crystal & case & method & remark & ¹⁷O QCC (C_Q) [MHz] \\
\hline
InGaZnO$_4$ in a low-density amorphous state at 4.75 g/cm³ & O atom (bonded to 1 In, 1 Ga and 2 Zn; 3.23 Å from the defect) at an O vacancy (charge +2; the missing O was bonded to 1 In, 1 Ga and 2 Zn; nearest metals Zn at 2.0 Å, Ga at 2.1 Å, Zn at 2.1 Å, In at 2.9 Å and Zn at 3.1 Å) & HSE06 on r²SCAN geometries & such values missed their lab check; a learned potential made the glass & 3.91 \\